Calculated properties

* MnAl2Ge (space group Cmcm, no. 63), +3% isotropic strain within the (010) plane: PET-OMat-S (machine-learned potential) (remark: doubtful: it relaxed to a cell whose proportions differ from the given one's by over 8%) strain energy 14.01 meV/atom, half-trace of the in-plane stress tensor (compression negative) 4.628 GPa
* Ge13C (space group I-4m2, no. 119): PET-OMat-S (machine-learned potential) formation enthalpy 0.19 eV/atom